Simulation summary

| Compound | Symmetry | Case | Theory | Remark | Substitution energy [eV] |
|---|---|---|---|---|---|
| ordered Zr₀.₅Ti₀.₅Te₂ | P2/m | substitutional S impurity at the Te site (next to 1 Ti and 2 Zr), on 1 of 16 sublattice sites | HSE06+D3(BJ) | doubtful: it includes the strain energy of another functional's geometry | -1.1 |